* Ta3O4N (P63/m): DFT-r2SCAN formation energy per atom -2.48 eV per atom
* K5Ag8TbF32 (No. 89): DFT-HSE06 formation energy per atom -1.78 eV per atom
* Ir$_3$WO$_8$ (Immm): DFT-r2SCAN formation energy per atom -1.26 eV per atom
* Y2IrO5 (R-3m): DFT-r2SCAN formation energy per atom -2.46 eV per atom